First-principles data

Compound; Symmetry; Theory; Result
Ca2PbF6; P-6; HSE06; "calculated smallest valence-to-conduction band separation at the same k-point 5.26 eV; crystallographic density Dx 5.54 g cm⁻³; formation energy ΔEcp relative to the most competing phases 65 meV per atom"
Mn5O8; C2/m; r2SCAN+U; E(lowest non-FM order) − E(FM) 6 meV per magnetic atom
LiMn2O2(AsO4); P-1; r2SCAN+U; calculated band gap 1.6 eV
Lu4AgCu3O12; Pm; r2SCAN; formation energy from the elements -2.2 eV per atom